Calculated properties

* BaNb2O6 [Pbam]: HSE06 a 6.103 angstrom, lattice parameter b 10.51 angstrom, length of lattice vector c 3.877 angstrom, D_calc 5.597 g cm⁻³, mean distance to the closest neighbouring atom 1.980 angstrom; vs experiment: BaNb2O6 (orthorhombic): density = 5.44 g/cm³ (298 K)
* orthorhombic ordered Sn0.375Si0.125Ge0.5 [Pmm2, no. 25], at a pressure of 1.5 GPa: vdW-DF-cx calculated energy band gap 0.00 eV
* tetragonal cesium magnesium hydride (Cs2MgH4) [I4/mmm, no. 139]: WC enthalpy of formation -0.43 eV per atom
* orthorhombic TiCrRu5Ir intermetallic [Amm2, no. 38], at a pressure of 4 GPa: r2SCAN longest Cr bond length in the first coordination shell 2.751 angstrom, relative volume variation -1.331 %
* ZnGeS2 [R3m], on the lattice of ZnGeSe2: r2SCAN+rVV10 mean distance to the closest neighbouring atom 2.455 angstrom, average distance from the S site to its first coordination shell 2.474 angstrom
* trigonal rubidium scandium cadmium fluoride (RbScCdF6) [P312, no. 149]: mBEEF enthalpy of formation -3.37 eV per atom
* pyroxene-type BiGaO3, -2.4% [001] uniaxial strain: HSE06 calculated energy band gap 3.10 eV
* tetragonal PtCu4 intermetallic [I4/m, no. 87]: PBEsol average DOS within approximately ±0.2 eV of the Fermi level 0.336 states/eV per atom, Hill shear modulus 57.33 GPa, aggregate Young's modulus Y (VRH) 156.3 GPa, single-crystal elastic constant C11 252.8 GPa, single-crystal elastic constant C12 149.2 GPa, single-crystal elastic constant C13 169.7 GPa
* CaZn2Ga3 [P6/mmm]: PBEsol average DOS within approximately ±0.2 eV of the Fermi level 0.375 states/eV per atom, Hill shear modulus 20.04 GPa, aggregate Young's modulus Y (VRH) 54.24 GPa, single-crystal elastic constant C11 86.97 GPa, single-crystal elastic constant C12 39.35 GPa, single-crystal elastic constant C13 44.62 GPa
* monoclinic lanthanum aluminum indium telluride (La2AlIn3Te6) [Cm, no. 8]: PET-OMat-S (machine-learned potential) enthalpy of formation -0.76 eV per atom
* MgCd4SeTe4 [R3m]: PBEsol+D3(BJ) average electron effective mass 0.07 m0
* hexagonal Nb4GeC2Sb [P-6m2, no. 187]: HSE03 average DOS within approximately ±0.2 eV of the Fermi level 0.459 states/eV per atom